First-principles data

When NbW (Cmme) is calculated with GGA-PBE, the volume is 17.0 Å³/atom. When the (11$\bar{2}$0) surface plane of SrBi$_2$O$_6$ (P$\bar{3}$1m) (8.4 Å thick film) is calculated with GGA-PBEsol, the calculated band gap is 0.83 eV. When bulk SrBi2O6 (P-31m) is measured, the optical gap is 2.0 eV (diffuse reflectance). When the (010) surface plane of α-SnS (8.0 Å thick film) is calculated with PET-OMAD-S (machine-learned potential), the specific surface energy is 0.40 J/m². We ran r2SCAN+rVV10 on a 2D sheet of ordered Sn$_{0.5}$Ge$_{0.5}$Bi$_2$Te$_4$ (C2/m) (2-layer stack) and found that its ionization potential is 5.16 eV. We ran GGA-PBEsol on a gallium-for-germanium substitution (Ga$_\text{Ge}$) in Sn$_2$GeSTe$_2$ (P3m1) (substituted fraction x = 1/4) (remark: doubtful: it includes the strain energy of another functional's geometry) and found that its ΔE$_{sub}$ is -0.14 eV. We ran GGA-PBEsol on Pd$_2$PtNi$_3$Ge$_2$Si (Pm) and found that its average distance d$_{avg}$ from Pt to the 11 nearest atoms is 2.699 Å and its average distance d$_{avg}$ from Pd to the 11 nearest atoms is 2.707 Å. When Cd2ZnSeTe2 (Imm2) is calculated with PET-OMat-S (machine-learned potential), the ΔE$_f$ is -0.50 eV/atom. When Ta$_4$Co$_8$Al$_3$Ag (I4/mmm) is calculated with PET-OMat-S (machine-learned potential), the K$_0$ is 184 GPa.